Computed values

Ag3CuHg2S8Si2 [P1, No. 1], at a pressure of 0.5 GPa by HSE06 -> longest distance from Si to its first shell of neighbours 2.148 Å, change in volume -0.811 %
Al3Fe2Ir [P4/mmm, No. 123] by HLE17 -> net moment 0.56 μB/atom
CoF6GaK [P312, No. 149] by r²SCAN -> volume 15.1 Å³/atom
HfTiW2Si2 [Amm2] by HISS -> volume 15.5 Å³/atom
Al4CeGa2Ir [P4/mmm, No. 123], with the lattice vectors of CeIrAl4Si2 by PBEsol (remark: doubtful: the average over energy may be far from the value at the Fermi level itself, and can even change the other way) -> density of states within about 0.2 eV of the Fermi level 0.776 states/eV per atom
La3Li2Sn2 [Immm, No. 71] by r²SCAN -> energy of formation -0.60 eV/atom
Cs5AuO2Te [P4/mmm] by r²SCAN (remark: doubtful) -> mean electron mass 1.03 m_e
AgAl4Ni2 [R3m, No. 160] by EAM (force field) (remark: doubtful: it relaxed to a cell whose proportions differ from the given one's by over 8%) -> elastic constant C44 33.14 GPa, Poisson's ratio (Hill average) 0.337, longitudinal speed of sound in a polycrystal 5.351 km/s, transverse speed of sound in a polycrystal 2.650 km/s, elastic Debye temperature 357.1 K
Al2Li2SeTe3 [C2, No. 5] by HSE06 -> calculated band gap 3.17 eV
Ir2CoAl4 [P4/mmm], on the lattice of Cu2CoAl4 by MS1 -> calculated band gap 0.00 eV
cadmium sulfide (CdS) [R3m, No. 160], under uniaxial strain of +1.5% in the [1-100] direction by LDA -> hole mass (harmonic mean over directions) 0.332 m_e, energy relative to the unstrained cell 0.842 meV/atom, uniaxial stress, positive in tension 0.778 GPa; vs experiment: unstrained CdS (P63mc): hole mass 0.8 m_e (300 K)
AsB4BiSb2 [Amm2, No. 38], biaxial ε_∥ = -0.8%, (001) plane by B3PW91 -> onset of strong absorption (10 per μm) 3.670 eV, reflectance at 589 nm 28.66 %, refractive index at 589 nm 3.305, extinction coefficient at 589 nm 0.014, refractive index at 193 nm 3.033, extinction coefficient at 193 nm 3.575
Mo2NbNi [R-3m, No. 166] by PBEsol -> density of states within about 0.2 eV of the Fermi level 0.952 states/eV per atom, mean Fermi velocity 4.108 10⁵ m/s
GeP2Pb [I-42d, No. 122] by LAK -> median energy of the optical transitions 2.943 eV
BiO6SbZn2 [R-3, No. 148] by RPA@r2SCAN -> energy of formation -1.55 eV/atom
Nb3Se2 [I4/mmm, No. 139], biaxial ε_∥ = +1%, (001) plane by rev-vdW-DF2 -> volume 19.7 Å³/atom